DFT results

Calculations on a surface Cu atom (bonded to O, and to Cl of the adsorbate; 0.7 Å below the adsorbate-free surface's top heavy atom; one of 3 alike) beside the adsorbed product of the step HfCl4 → HfCl3* + Cl* on clean (111) surface of Cu2O (coverage 0.81 per nm²) with HSE06 ΔSCF on r²SCAN+rVV10 geometries (remark: its lab check passed, but had no case like this; another termination may be more stable; the surface is metastable, as it has a lower form; its calibration, in a metal, may not carry over; the product may have lower forms; less sure, as electrons probably drifted into a level that the hole pulls down; less sure for a transition metal in a compound) yield a core-level Cu 2p3/2 binding energy (from the vacuum level of the adsorbate-free surface, calibrated to one measured line) of 937.36 eV.
With rev-vdW-DF2, we obtain for an isolated Ti atom on pristine W2N(001) (tetragonal, prototype β-Mo2N) (remark: the same calculation in r2SCAN+rVV10 missed its lab check on metal adatoms; the surface is metastable, as it has a lower form; one such structure, met by chance) an adsorption energy from the free atom, once it has entered or rearranged the surface of -6.045 eV.